Computed values

We ran HSE06+D3 on N in P63/mmc and found that its onset of the high-absorption region (α ≥ 10/μm) is 10.18 eV, its R at 589 nm is 2.075 %, its real part of the complex refractive index at 589 nm is 1.337, its absorption index k at 589 nm is 0.000, its real part of the complex refractive index at 193 nm is 1.409 and its absorption index k at 193 nm is 0.000. Experimentally, N2 (solid) has a refractive index of 1.22 (4 K).
When RbK3I4 in Cmmm is calculated with HSE06 hybrid DFT, the ρ is 3.127 g cm⁻³, the mean nearest-neighbor separation is 3.587 Å, the unit-cell parameter a is 10.22 Å, the lattice constant b is 14.45 Å, the c lattice constant is 5.108 Å and the avg. NN distance at the K site (6 neighbors) is 3.596 Å.